Calculated properties

| Compound | Symmetry | Case | Theory | Remark | Result |
|---|---|---|---|---|---|
| monoclinic HfO2 | - | Mo replacing Hf (Mo_Hf), total spin moment of 2 μB in the 0 charge state and 3 μB in the -1 charge state | DFT-r2SCAN | such energies were too low in their lab check | vertical photoionization energy (electron release from charge -1) 2.52 eV |
| beta-Si3N4 | P6_3/m, hexagonal | O replacing N (O_N), at the N site with 3 Si neighbors (average distance 1.74 Å), spin moment 1 μB in the -2 charge state and 0 μB in the -3 charge state, with the -3 charge state in a metastable structure | HISS | it has rearranged away from the named sites; one charge is never the lowest (negative U); such values missed their lab check | vertical photoionization energy (electron release from charge -3) 2.22 eV; vertical emission energy if radiative (hole capture at charge -3) 4.41 eV |